[r²SCAN+rVV10] NaTlMgBr6 (sodium thallium magnesium bromide) (P-31c): nearest neighbours (Mg–Br) = 2.67 Å, nearest neighbours (Tl–Br) = 2.76 Å, nearest neighbours (Na–Br) = 2.95 Å
[r2SCAN] intermetallic Ba5Ca (P4/mmm): nearest neighbours (Ba–Ca) = 4.20 Å, nearest neighbours (Ba–Ba) = 4.42 Å
[r²SCAN+rVV10] RePO3Cl6 (P21/c): nearest neighbours (P–O) = 1.48 Å, nearest neighbours (Re–O) = 1.68 Å, nearest neighbours (P–Cl) = 1.97 Å, nearest neighbours (Re–Cl) = 2.29 Å
[r²SCAN+rVV10] Na3Sc3UTe8 (sodium scandium uranium telluride) (R-3m): nearest neighbours (Sc–Te) = 2.94 Å, nearest neighbours (U–Te) = 3.07 Å, nearest neighbours (Na–Te) = 3.18 Å
[r²SCAN+rVV10] C10H12N2O11S2U (P-1): nearest neighbours (H–O) = 0.98 Å, nearest neighbours (N–H) = 1.02 Å, nearest neighbours (H–C) = 1.08 Å, nearest neighbours (C–C) = 1.37 Å, nearest neighbours (O–S) = 1.45 Å, nearest neighbours (U–O) = 1.78 Å
[r2SCAN] CaBi2O4 (calcium bismuth oxide) (Imma): nearest neighbours (Bi–O) = 2.23 Å, nearest neighbours (Ca–O) = 2.36 Å
[r2SCAN] Na2TlGaF6 (sodium thallium gallium fluoride) (R3): nearest neighbours (Ga–F) = 1.89 Å, nearest neighbours (Na–F) = 2.22 Å, nearest neighbours (Tl–F) = 2.56 Å
[r²SCAN+U] MnFe2F8 (I-42m): nearest neighbours (Fe–F) = 1.88 Å, nearest neighbours (Mn–F) = 2.05 Å
[r2SCAN] LaNbN2 (Pnma): nearest neighbours (Nb–N) = 2.13 Å, nearest neighbours (La–N) = 2.54 Å
[r²SCAN+rVV10] C6H9Cl3N2O5Sn (P-1): nearest neighbours (Sn–Cl) = 2.37 Å
[r²SCAN+U+rVV10] MnS2O6F2 (P-3): nearest neighbours (S–O) = 1.45 Å, nearest neighbours (S–F) = 1.56 Å, nearest neighbours (Mn–O) = 2.16 Å
[r2SCAN] Ba2LaPdO6 (barium lanthanum palladium oxide) (Fm-3m): nearest neighbours (Pd–O) = 1.97 Å, nearest neighbours (La–O) = 2.31 Å, nearest neighbours (Ba–O) = 3.03 Å
[r2SCAN] Heusler ErAu2In: nearest neighbours (Au–In) = 2.99 Å, nearest neighbours (Er–Au) = 2.99 Å
[r2SCAN] fluorite-type thulium dihydride: nearest neighbours (Tm–H) = 2.19 Å
[r2SCAN] LaPt2P2 (lanthanum platinum phosphide) (I4/mmm): nearest neighbours (Pt–P) = 2.41 Å, nearest neighbours (La–P) = 3.23 Å
[r²SCAN+rVV10] Cl3 Cu1 H2 O2 Pb2 (I41/acd): nearest neighbours (O–H) = 0.97 Å, nearest neighbours (Cu–Cl) = 2.31 Å, nearest neighbours (Pb–O) = 2.37 Å
[r2SCAN] clathrate-I Ba4Cu3Ge20: nearest neighbours (Cu–Ge) = 2.41 Å, nearest neighbours (Ge–Ge) = 2.47 Å, nearest neighbours (Ba–Ge) = 3.39 Å
[r2SCAN] K2CrMoN4 (P1): nearest neighbours (Cr–N) = 1.80 Å, nearest neighbours (Mo–N) = 1.85 Å, nearest neighbours (K–N) = 2.82 Å
[r²SCAN+U] Fr2CeAgBr6 (francium cerium silver bromide) (Fm-3m): nearest neighbours (Ag–Br) = 2.85 Å, nearest neighbours (Ce–Br) = 2.90 Å, nearest neighbours (Fr–Br) = 4.07 Å
[r2SCAN] Pd8Zn3P2 (Cmmm): nearest neighbours (Pd–P) = 2.38 Å, nearest neighbours (Pd–Zn) = 2.58 Å
[r²SCAN+U] Sr3LaTi2O8 (strontium lanthanum titanium oxide) (P1): nearest neighbours (Ti–O) = 1.93 Å, nearest neighbours (La–O) = 2.39 Å, nearest neighbours (Sr–O) = 2.42 Å
[r2SCAN] intermetallic PtAgBi (F-43m): nearest neighbours (Pt–Ag) = 2.80 Å, nearest neighbours (Pt–Bi) = 2.80 Å
[r2SCAN] La6Au2S (lanthanum gold sulfide) (P21/c): nearest neighbours (La–S) = 2.90 Å, nearest neighbours (La–Au) = 3.06 Å
[r²SCAN+rVV10] AuTlSb (gold thallium antimonide) (Pna21): nearest neighbours (Au–Sb) = 2.71 Å, nearest neighbours (Au–Tl) = 2.89 Å